{"compound": "monoclinic RbK3Ag2Sb2", "space_group": "Pm, #6", "system": "neutral vacancy on the K sublattice (site 3 of 3), 32 atoms per supercell", "method": "r2SCAN+D3(BJ)", "maximum local spin moment [μB]": 0.115}
{"compound": "orthorhombic ZnHg3S2TeSe", "space_group": "Imm2, #44", "method": "N12", "ΔHf [eV atom⁻¹]": -0.21}
{"compound": "triclinic Ag3AuO6", "space_group": "P1, #1", "method": "HSE06", "average nearest-neighbor distance around Au (CN = 4) [angstrom]": 1.985}
{"compound": "hexagonal Nb2BAs", "space_group": "P6_3/mmc, #194", "system": "Sb at the As position, site fraction 1/8", "method": "LDA", "DOS near EF (about ±0.4 eV) [states/eV per atom]": 0.319}